Computed values

P3121 GeO2(10-11) on Pnma YAlO3(100) | r2SCAN+rVV10 | work of separation W_sep: 1.67 J m-2 | shortest interatomic distance across the interface: 1.82 Å | interface dipole barrier: 1.33 eV
α-Ga(001) on tetragonal tungsten trioxide (001) | r2SCAN+rVV10 (remark: this method failed a lab check: work of separation) | work of separation W_sep: 0.86 J m-2
interface between largely disordered HfLu and a-HfO2, interfacial oxygen 7 nm⁻² | DFT-r2SCAN (remark: a learned potential made the glass; this method failed its lab check) | effective work function (EWF): 3.314 eV
cubic TiW(100) [bcc (100)] on orthorhombic disilicon dinitride oxide (110) | r2SCAN+rVV10 (remark: this method failed a lab check: work of separation) | work of separation W_sep: 2.70 J m-2
germanium/ZnSSe (Se fraction 0.75) interface grown on Ge(110) | HSE06+SOC | hole barrier from Ge into ZnS0.25Se0.75: 1.630 eV | computed bandgap of Ge: 0.716 eV | computed bandgap of ZnS0.25Se0.75: 2.370 eV
Fm-3m NbN(100) on Imma MgB7(010) | r2SCAN+rVV10 (remark: this method failed a lab check: work of separation) | work of separation W_sep: 1.74 J m-2
amorphous Si0.8Sc0.2O1.9 on Si | dielectric-dependent PBE0 (remark: a learned potential made the glass; this method failed its lab check) | computed insulator bandgap Eg: 9.053 eV
V3Rh/H-terminated diamond(001) interface | r2SCAN with HSE06 band edges (remark: this method failed its lab check) | barrier height ΦBn: 4.15 eV | barrier height ΦBp: 1.15 eV
Ru3Cr on amorphous SiO2 | DFT-r2SCAN (remark: a learned potential made the glass) | effective work function (EWF): 4.315 eV | electrode work function (WF) after interface cleavage: 4.422 eV | work of separation with slabs frozen at the interface geometry: 0.992 J m-2
hexagonal Ta3AlC2(0001) on columbite calcium metaniobate (010) | r2SCAN+rVV10 (remark: this method failed a lab check: work of separation) | work of separation W_sep: 2.50 J m-2
cubic gallium phosphide (110)/cubic SiGe(110) heterojunction, lattice match 2 | DFT-HSE06 (remark: this method missed its lab check) | hole barrier from GaP into SiGe: -0.83 eV | electron barrier from SiGe into GaP: 0.36 eV
Fm-3m Rh(111) on C2/c CaGa4O7(100) | r2SCAN+rVV10 with HSE06 band edges (remark: this method failed a lab check: a barrier's change between two metals on one substrate) | barrier height ΦBn: 1.87 eV | barrier height ΦBp: 2.61 eV
A15 Nb3Te(100) on tetragonal pentaniobium trisilicide (100) | r2SCAN+rVV10 | work of separation W_sep: 4.17 J m-2 | shortest interatomic distance across the interface: 2.56 Å | work function difference (Nb3Te minus Nb5Si3): -0.87 eV
P42/nmc ZrO2(001) on P42/mnm ZnF2(100) | r2SCAN+rVV10 | work of separation W_sep: 1.58 J m-2 | shortest interatomic distance across the interface: 1.89 Å | interface dipole barrier: 0.03 eV
tetragonal bismuth oxytelluride (112) on rhombohedral RbNdS2(0001) | r2SCAN+rVV10 | work of separation W_sep: 0.45 J m-2 | shortest interatomic distance across the interface: 2.71 Å | interface dipole barrier: 2.68 eV
monoclinic CuAl(11-2) on tetragonal silver indium sulfide (101) | r2SCAN+rVV10 (remark: this method failed a lab check: work of separation) | work of separation W_sep: 1.39 J m-2
Ga in place of Si at the interface of PtSi(001) on Si(001), 0.84×10¹⁴ per cm² | DFT-r2SCAN (remark: the Fermi level reaches a band edge; an idealized interface; this method failed its lab check) | electron SBH: 0.74 eV | hole barrier height: 0.04 eV
titanium disilicide/indium phosphide (001) interface | DFT-r2SCAN | interfacial energy γ: 1.08 J m-2
AlAs0.125Sb0.875/In0.125Al0.875As0.3125Sb0.6875 on InAs(001) | HSE06+SOC | electron barrier from AlAs0.125Sb0.875 into In0.125Al0.875As0.3125Sb0.6875: -0.063 eV | hole barrier from AlAs0.125Sb0.875 into In0.125Al0.875As0.3125Sb0.6875: 0.014 eV | computed bandgap of AlAs0.125Sb0.875: 1.497 eV | computed bandgap of In0.125Al0.875As0.3125Sb0.6875: 1.448 eV
HfNi2Si2/aluminum nitride (10-10) interface | DFT-r2SCAN | interfacial energy γ: 2.14 J m-2
P-4m2 Si3Ge(110) [diamond structure (100)] on I-42d ZnSiAs2(100), fit 3 | r2SCAN+rVV10 with dielectric-dependent hybrid r2SCAN band edges (remark: not checked against measurements) | hole barrier from Si3Ge into ZnSiAs2: 0.00 eV | electron barrier from ZnSiAs2 into Si3Ge: -0.97 eV
P-3m1 Ag2F(10-10) on I-42d CaGeN2(101) | r2SCAN+rVV10 | shortest interatomic distance across the interface: 1.92 Å | interface dipole barrier: 1.84 eV
Ti2Pd on AlGaAs2(110) | DFT-r2SCAN | interfacial energy γ: 0.52 J m-2
I41/amd ZrSiO4(100) on P3121 Te(10-10) | r2SCAN+rVV10 | work of separation W_sep: 0.38 J m-2 | shortest interatomic distance across the interface: 3.08 Å | interface dipole barrier: 0.80 eV
interface between CrTi and a-SiO2 | DFT-r2SCAN (remark: a learned potential made the glass) | effective work function (EWF): 3.706 eV | electrode work function (WF) after interface cleavage: 3.404 eV
cubic yttrium oxide (110)/antiperovskite Sr3BiN(110) heterojunction | r2SCAN+rVV10 with HSE06 band edges | hole barrier from Y2O3 into Sr3BiN: -4.32 eV | electron barrier from Sr3BiN into Y2O3: 0.63 eV
P4/nmm PaAs2(001) on P63/mmc Nb4AlC3(0001) | r2SCAN+rVV10 | work of separation W_sep: 3.32 J m-2 | shortest interatomic distance across the interface: 2.63 Å | work function difference (PaAs2 minus Nb4AlC3): 0.02 eV
lanthanum substitution for nickel at the NiSi(001)/Si(001) interface, 1.12 x 10^14 cm^-2 | DFT-r2SCAN (remark: another sort of site lies lower; an idealized interface; this method failed its lab check) | electron SBH: 0.45 eV | hole barrier height: 0.33 eV
rhodium silicide/InGaAs2(110) interface | DFT-r2SCAN | interfacial energy γ: 1.15 J m-2
cubic strontium fluoride (111) on hexagonal tungsten carbide (10-10) | r2SCAN+rVV10 (remark: an idealized interface; this method failed its lab check) | relaxed-ion inverse interface capacitance: -0.3 m²/F | ΔEOT in the static (relaxed-ion) limit: -0.1 Å
monoclinic strontium metaniobate (101)/tetragonal magnesium fluoride (101) heterojunction | r2SCAN+rVV10 with HSE06 band edges | hole barrier from SrNb2O6 into MgF2: 1.93 eV | electron barrier from MgF2 into SrNb2O6: -3.19 eV
CdSTe (Te fraction 0.3125)/CdSSe (Se fraction 0.75) interface grown on GaSb(001) | HSE06+SOC | electron barrier from CdS0.6875Te0.3125 into CdS0.25Se0.75: -0.147 eV | hole barrier from CdS0.6875Te0.3125 into CdS0.25Se0.75: 0.331 eV | computed bandgap of CdS0.6875Te0.3125: 1.298 eV | computed bandgap of CdS0.25Se0.75: 1.483 eV